Computed values

bare tungsten (110) substrate, band of the W-O stretch of O bonded to Mo and W (mixed with the Mo-O stretch of O bonded to Mo and W; one mode per cell) at the reacting site after the step MoO2Cl2 → MoO2Cl* + Cl*, 1.1 nm² cell / PBEsol (remark: the product may have lower forms) / average length of the bonds undergoing the stretching vibration: 1.944 Å
bare ruthenium (0001) substrate, band of the antisymmetric Ru-O stretch of O bonded to three Ru (3 modes per cell) at the reacting site after the step RuO4 → RuO3* + O*, 1.0 nm² cell / rev-vdW-DF2 (remark: the product may have lower forms) / average length of the bonds undergoing the stretching vibration: 1.986 Å
(-111) facet of monoclinic HfO2 hydroxylated to 2.3 terminal and 2.3 bridging OH sites per nm², band of the O-H stretch of hydrogen-bonded OH bonded to two Hf (one mode per cell) at the reacting site before the step O-H* + O-Hf(OH)3* → (O)2Hf(OH)2* + H2O (earlier: HfCl4 binds at O-H and loses Cl as HCl, then H2O replaces the grafted group's Cl with OH, releasing HCl (three times)), 1.3 nm² cell / r²SCAN+rVV10 / average length of the bonds undergoing the stretching vibration: 1.000 Å / bond-parallel Cartesian force constant k_∥ between the two bonded atoms: 32.8 eV/Å² / H-bond length d(H···O): 1.71 Å
α-cristobalite SiO2(101) with 4.9 single silanols per nm², band of the C-H stretch of CH bonded to two O (one mode per cell) at the reacting site after the step O-HfCl3* + HCOOH → O-HfCl2(O2CH)* + HCl (earlier: HfCl4 binds at O-H and loses Cl as HCl), 1.6 nm² cell / r²SCAN+rVV10 (remark: the product may have lower forms) / average length of the bonds undergoing the stretching vibration: 1.097 Å / bond-parallel Cartesian force constant k_∥ between the two bonded atoms: 29.4 eV/Å²
Al2O3 (amorphous, F coverage 7.2 nm⁻²), band of the antisymmetric Al-F stretch of F bonded to two Al (one mode per cell), 1.1 nm² cell / rev-vdW-DF2 (remark: one small patch, and a learned potential made the glass) / average length of the bonds undergoing the stretching vibration: 1.798 Å
(10-10) surface of AlN with one OH group bonded to each outermost aluminum and one hydrogen atom to each outermost nitrogen, band of the O-H stretch of hydrogen-bonded OH bonded to Al (one mode per cell) at the reacting site after the step O-H* + SiMe3(NMe2) → O-SiMe3* + HNMe2, 0.9 nm² cell / rev-vdW-DF2 (remark: the product may have lower forms) / average length of the bonds undergoing the stretching vibration: 0.979 Å
a-InGaZnO4 surface at a coverage of 6.9 OH/nm², band of the Ga-O stretch of OH bonded to two Ga (mixed with the In-O stretch of OH bonded to Ga and In; the lower in wavenumber of 2 such; one mode per cell) at the reacting site after the step O-GaMe2* + H2O → O-GaMe(OH)* + CH4 (earlier: GaMe3 binds at O-H and loses Me as CH4), 1.2 nm² cell / rev-vdW-DF2 (remark: one small patch, and a learned potential made the glass; the product may have lower forms) / average length of the bonds undergoing the stretching vibration: 2.017 Å
β-Si3N4(0001) covered with NH2 (6.0 nm⁻²) and NH (6.0 nm⁻²), band of the N-H stretch of hydrogen-bonded NH bonded to two Si (the higher in wavenumber of 2 such; one mode per cell) at the reacting site after the step N-H* + SiHCl3 → N-SiHCl2* + HCl, 1.5 nm² cell / PBEsol (remark: the product may have lower forms) / average length of the bonds undergoing the stretching vibration: 1.045 Å
Si(001)-2×1 with adsorbed H on all spectator sites, band of the Ge-B stretch of BH2 bonded to Ge and Si (mixed with the bend of SiH bonded to B and two Si; skeletal bend at SiH bonded to B and two Si; the lower in wavenumber of 2 such; one mode per cell) at the reacting site after the step BH3(g) → BH2* + H* (at the two atoms of one dimer (bare Si and bare Ge)), 2.4 nm² cell / r²SCAN+rVV10 (remark: other bonds also changed, which the equation doesn't show; the product may have lower forms) / average length of the bonds undergoing the stretching vibration: 1.990 Å / bond-parallel Cartesian force constant k_∥ between the two bonded atoms: 11.2 eV/Å² / assigned motion's contribution to the vibrational band: 45 %
pristine m-WO3(001) surface, band of the Mo-O stretch of O bonded to Mo (one mode per cell) at the reacting site after the step MoO2Cl2 → MoO2Cl* + Cl*, 1.1 nm² cell / rev-vdW-DF2 (remark: the product may have lower forms) / average length of the bonds undergoing the stretching vibration: 1.685 Å
bare rhodium (111) substrate, band of the antisymmetric Rh-O stretch of O bonded to C and three Rh (mixed with the skeletal bend at Rh bonded to O and 9 Rh; the higher in wavenumber of 2 such; one mode per cell) at the reacting site before the step OMe* + H* → MeOH (earlier: MeOH dissociates at a bond to H), 1.0 nm² cell / r²SCAN+rVV10 / average length of the bonds undergoing the stretching vibration: 2.101 Å / bond-parallel Cartesian force constant k_∥ between the two bonded atoms: 5.5 eV/Å² / assigned motion's contribution to the vibrational band: 62 %
H/diamond(111) (one H on each outermost C), band of the antisymmetric C-H stretch of CH3 bonded to N (the higher in wavenumber of 2 such; 3 modes per cell) at the reacting site after the step C-H* + Hf(NMe2)4 → C-Hf(NMe2)3* + HNMe2, 0.9 nm² cell / r²SCAN+rVV10 (remark: the product may have lower forms) / average length of the bonds undergoing the stretching vibration: 1.095 Å / bond-parallel Cartesian force constant k_∥ between the two bonded atoms: 28.9 eV/Å²
bare monoclinic ZrO2(-111), band of the symmetric C-H stretch of CH3 bonded to Si (3 modes per cell) at the reacting site after the step SiMe3(NMe2) → SiMe3* + NMe2*, 1.3 nm² cell / rev-vdW-DF2 (remark: the product may have lower forms) / average length of the bonds undergoing the stretching vibration: 1.104 Å
p(2×2)-O on Ir(111) at a quarter monolayer in fcc hollows, band of the C-H stretch of CH bonded to two C and Ru (the lower in wavenumber of 2 such; one mode per cell) at the reacting site after the step RuCp2 → C10H9Ru* + H* (RuCp2 dissociates at a C-H bond of a ring), 1.0 nm² cell / rev-vdW-DF2 (remark: the product may have lower forms) / average length of the bonds undergoing the stretching vibration: 1.093 Å
bare molybdenum (110) substrate, band of the C-H stretch of CH3 bonded to C (the lower in wavenumber of 2 such; 2 modes per cell) at the reacting site after the step SiH3(NiPr2) → SiH3* + NiPr2*, 1.1 nm² cell / PBEsol (remark: the product may have lower forms) / average length of the bonds undergoing the stretching vibration: 1.116 Å
Si0.5Ge0.5(100) with each dimer bearing OH at its Si end and H at its Ge end, on alternating sides from dimer to dimer along the row, band of the Si-O stretch of OH bonded to Si (mixed with the bend of OH bonded to Si; motion of the slab's own bonds; the lower in wavenumber of 2 such; 3 modes per cell) at the reacting site before the step O-H* + SiMe3(NMe2) → O-SiMe3* + HNMe2, 1.2 nm² cell / rev-vdW-DF2 (remark: one random arrangement of the alloy) / average length of the bonds undergoing the stretching vibration: 1.677 Å